Simulation summary

PBEsol predicts that BiZnF6 [R-3] has a net magnetization of 0.0 μB/atom.
r²SCAN+U gives nickel oxide hydroxide (NiO(OH)) [P2_1/c] a net magnetization of 0.2 μB/atom.
HSE06 predicts that Li5CuS3 [Imm2] has a net magnetization of 0.0 μB/atom.
r2SCAN predicts that ScCoSn [I4/mmm] (remark: the magnetic order is undecided) has a net magnetization of 0.0 μB/atom.
r²SCAN+rVV10 predicts that HS2O3Cl3 [P1] has a net magnetization of 0.0 μB/atom.
r²SCAN+rVV10 predicts that Pt3Si2S6 [R-3m] has a net magnetization of 0.0 μB/atom.
vdW-DF-cx predicts that Bi2CuBr3 [C2/m] has a net magnetization of 0.0 μB/atom.
r²SCAN+rVV10 gives KNi2AlO6 [P-31m] a net magnetization of 0.0 μB/atom.
r2SCAN gives Li2Ca2BN3 [P63/mmc] a net magnetization of 0.0 μB/atom.
r²SCAN+rVV10 gives NbTeSCl2 [Cm] a net magnetization of 0.0 μB/atom.
r2SCAN gives K3ScO2I2 [P-1] a net magnetization of 0.0 μB/atom.
r2SCAN predicts that Yb3Mg3Al2Sn [P-62m] has a net magnetization of 0.0 μB/atom.
r2SCAN predicts that CaCu3Fe4O12 [Im-3] has a net magnetization of 0.6 μB/atom.
r2SCAN predicts that Ge3As2 [C2/m] has a net magnetization of 0.0 μB/atom.
r²SCAN+rVV10 predicts that Rb2FeScO4 [Pc] has a net magnetization of 0.0 μB/atom.
r2SCAN gives Tm3AuN [Pm-3m] (remark: 4f moments left out) a net magnetization of 0.2 μB/atom.
r2SCAN predicts that LaPdGa6 [P4/mmm] has a net magnetization of 0.0 μB/atom.
r²SCANh predicts that Cu2ZnSiTe4 [I-4] has a net magnetization of 0.0 μB/atom.
HSE06 gives BeCr3O6 [Pmn2_1] a net magnetization of 0.8 μB/atom.
PBE predicts that Np3Zr3Ru4Bi2 [P4/mmm] has a net magnetization of 1.0 μB/atom.
r2SCAN gives YbScAs [P-62m] a net magnetization of 0.6 μB/atom.
r²SCAN+D4 gives N2S3O2 [P2_1] a net magnetization of 0.0 μB/atom.
PBE predicts that NdNi2O4 [I41/a] (remark: 4f moments left out) has a net magnetization of 0.1 μB/atom.
r2SCAN predicts that BaNiO3-type barium titanium selenide has a net magnetization of 0.0 μB/atom.
r²SCAN+D4 predicts that Pt2C2O2Cl3 [P-1] has a net magnetization of 0.0 μB/atom.
r²SCAN+rVV10 predicts that half-Heusler TiPdSn has a net magnetization of 0.0 μB/atom.
r2SCAN predicts that Sc2Ir6B [Fm-3m] has a net magnetization of 0.0 μB/atom.
r²SCAN+rVV10 gives Ho2SeS2 [C2] (remark: 4f moments left out) a net magnetization of 0.0 μB/atom.
r²SCAN+U predicts that Tl2FePdF6 [P4/mmm] has a net magnetization of 0.0 μB/atom.
r²SCAN+rVV10 gives Ag2HgCl6 [I4_1/amd] a net magnetization of 0.0 μB/atom.
r2SCAN predicts that LaOsSn [C2/m] has a net magnetization of 0.0 μB/atom.
r²SCAN+U gives KFe2(PO4)2 [P21/c] (remark: the magnetic order is undecided) a net magnetization of 0.0 μB/atom.